formula & symmetry & method & 5p-projected electron count per In site in the occupied bands & normalized first moment of the occupied In 5p projected density of states about E$_F$ [eV] \\
\hline
Ta$_4$Ru$_5$In & P4/mmm & r²SCAN & 2.2 & -4.35 \\